Substitutional F (FC) in diamond (carbon) (charge -1, spin 1, about C3v symmetry, nucleus: C with 4 C at 1.46 to 1.55 Å, 1.46 Å from the atom with the most spin, mean of 3 alike) was studied in DFT-HSE06, where its principal ¹³C hyperfine coupling constant of smallest magnitude equals -10.3 MHz, its principal ¹³C hyperfine coupling constant of intermediate magnitude equals -11.7 MHz, its largest-magnitude principal value of the ¹³C hyperfine tensor equals -12.1 MHz and its core spin-polarisation contribution to the ¹³C Fermi contact term equals 1.41 MHz.
The reaction [C2H5O]* + Hf(OtBu)4 → OtBu* + [C2H5O]Hf(OtBu)3 (Hf(OtBu)4 = tetrakis(tert-butoxo)hafnium) at a full inhibitor layer of ethanol (bound by EtOH → C2H5O* + ½ H2; 5.7 per nm²) on clean ruthenium (0001) surface (supercell area 1.57 nm², p_gas = 10 Pa) was studied in transition-state theory on optB88-vdW//r2SCAN+rVV10 (remark: not checked against measurements; from a constrained structure, not a true saddle; with estimated vibrations), where its log k (base 10, k in s⁻¹) for the surface reaction from the adsorbed state at 250 °C equals -24.1.